DFT results

r2SCAN gives Ba2Sr2Au3 (I213) a formation energy of -0.70 eV/atom.
r2SCAN+rVV10 shifted to the HSE06 gap predicts that K3LaPu2S6 (C2/m) has a theoretical onset above band gap of 0.55 eV, an onset of direct absorption at 10 per μm of 3.67 eV, a direct absorption at 589 nm of 0.00 per μm and an efficiency of an ideal solar cell 0.5 μm thick by direct absorption of 7.3 %.
r2SCAN predicts that Sr2Cu3AgSn4 (P-4m2) has a nearest neighbours (Cu–Sn) of 2.59 Å, a nearest neighbours (Ag–Sn) of 2.71 Å and a nearest neighbours (Sr–Sn) of 3.46 Å.
r2SCAN gives Ba3CaP2N6 (P-3m1) a field gradient Vzz (N) of -3.97 ×10²¹ V/m², a field gradient's asymmetry (N) of 0.47, a quadrupole coupling size (N) of 1.96 MHz and a highest NQR line (N) of 1.70 MHz.
r2SCAN+rVV10 shifted to the HSE06 gap predicts that LaAmCl6 (P-6) has a refractive index at 589 nm (across c) of 1.90 and a refractive index at 589 nm (along c) of 2.01.
r2SCAN+rVV10 predicts that PbMg2Cl6 (P-31m) has a mean Bader basin volume (Pb) of 24.2 Å³, a mean Bader basin volume (Mg) of 5.5 Å³ and a mean Bader basin volume (Cl) of 31.2 Å³.
HSE06 gives AgPdO(PO4) (P-1) a theoretical band gap of 0.64 eV.
r2SCAN gives La3Rh2CuIn3 (P-62m) a states at the Fermi level of 0.64 per eV per atom.